Calculated properties

Compound  Symmetry  Case  Method  Remark  Result
wurtzite aluminum nitride  -  (Zn(Al) + Zn(Al)) complex, charge 0, spin 1, about Cs symmetry, nucleus: N with 3 Al at 1.90 Å and 1 Zn at 2.30 Å, 3.16 Å from the atom with the most spin  r2SCAN on HSE06 geometries  sensitive to the k-mesh; in a test radical the isotropic part was over 25% off the all-electron value  ¹⁴N Fermi contact hyperfine constant 18.5 MHz; ¹⁴N dipolar HFCC A_dip (A∥ = A_iso + 2A_dip) 14.3 MHz
wurtzite gallium nitride  P63mc  (As(N) + Fe(Ga)) complex, charge +2, spin 5/2, about Cs symmetry, nucleus: N with 1 Fe at 1.91 Å and 3 Ga at 1.95 to 1.99 Å, 1.91 Å from the atom with the most spin, mean of 2 alike  PBEsol on HSE06 geometries  a state with opposed spins is lower; not HSE06's ground state; not a gapped ground state in this method  ¹⁴N Fermi contact hyperfine constant 2.80 MHz; ¹⁴N dipolar HFCC A_dip (A∥ = A_iso + 2A_dip) 0.59 MHz; ¹⁴N nuclear quadrupole coupling constant 0.59 MHz; spin-up minus spin-down electron count in the atom's Voronoi cell 0.207 electrons
cubic boron nitride  -  (Be(B) + Mg(B)) complex, charge -1, spin 1/2, about Cs symmetry, nucleus: N with 3 B at 1.53 to 1.54 Å and 1 Be at 1.67 Å, 2.42 Å from the atom with the most spin  DFT-HSE06  -  ¹⁴N Fermi contact hyperfine constant 12.8 MHz; ¹⁴N dipolar HFCC A_dip (A∥ = A_iso + 2A_dip) 7.41 MHz; ¹⁴N nuclear quadrupole coupling constant -1.03 MHz; η 0.13; spin-up minus spin-down electron count in the atom's Voronoi cell 0.121 electrons; s-projected spin magnetization within the atom's PAW sphere 0.006 electrons